Computed values

crystal; symmetry; method; remark; computed band gap [eV]
B1 C2 Si1; F-43m; GW (G0W0@r2SCAN); -; 3.45
Ag2 Cu1 Ge4 Li5 Mg4 Te16; P1; HSE; -; 1.56
CaCeCu2O4; C2/m; r2SCAN+U; -; 1.64
Co1 Ge1 O6 Tb2; P2_1/c; HSE; 4f levels left out; 4.30
Ag1 Al1 Mg2 S4; Cmmm; r2SCAN+rVV10; -; 0.97
low-temperature argyrodite Cu8GeS6; -; HSEsol; -; 1.81
As1 Cd1 Ga1 S1; Pmm2; HSE; -; 1.18
Ba1 Cs1 Sb1; P-62m; r²SCAN; -; 0.76